Computed values

## bare Ru(10-10) substrate, ordered monolayer of the phosphonic acid C4H11O3P (R-PO(OH)2 → RPO3H* + ½ H2, R = butyl)
rev-vdW-DF2 results
remark: not checked against measurements; a small difference, which magnifies errors
grafting energy per additional molecule between grafting densities of 3.49 and 4.36 nm⁻² (negative = favourable): -2.9 eV

## amorphous InGaZnO4 (cooled at 3 K/ps), O atom (neighbours Ga at 1.86 Å (which has 5 O), In at 2.10 Å (5 O), In at 2.10 Å (5 O); 2.57 Å from the defect) at an O vacancy (charge 0; the missing O was bonded to 3 In and 1 Zn; nearest metals In at 1.4 Å, In at 2.0 Å, In at 2.7 Å, Zn at 2.7 Å and Ga at 3.1 Å), 1 eV broadening, energy scale calibrated to ZnO's measured peak
LAK with a full core hole on r2SCAN geometries results
remark: not checked against measurements; a learned potential made the glass; it may ionize in a larger cell
O K-edge absorption intensity at the top of peak 1 of 3 (as a cross section): 0.68 Mb
O K-edge absorption cross section at the 2nd of 3 peaks: 0.74 Mb
maximum cross-section of the 3rd of 3 peaks in the O K-edge absorption spectrum: 0.73 Mb

## monoclinic HfO2, lanthanum–zirconium defect pair (La_Hf–Zr_Hf), charge +2, spin 3/2, about C1 symmetry, nucleus: O with 1 Zr at 2.05 Å, 1 Hf at 2.22 Å, 1 O at 2.31 Å and 1 La at 2.36 Å, 5.96 Å from the atom with the most spin
DFT-HSE06 results
isotropic hyperfine parameter a for ¹⁷O: -21.1 MHz
axial component of the ¹⁷O hyperfine tensor, (A∥ − A_iso)/2: -27.1 MHz
¹⁷O NQCC: -9.12 MHz
electric field gradient asymmetry parameter: 0.08
spin density integrated over the atom's Voronoi cell: 0.520 electrons
integrated s spin density inside the atomic PAW sphere: 0.011 electrons

## a-In-Zn-O (In:Zn = 1:2) containing an O_i defect, mean over sites, Fermi level at the conduction band minimum, against ½O2
HSE06 (relaxed in HSE06) results
remark: a learned potential made the glass; not checked against measurements, and a related check on crystals missed
energy of formation for charge state -2: -0.71 eV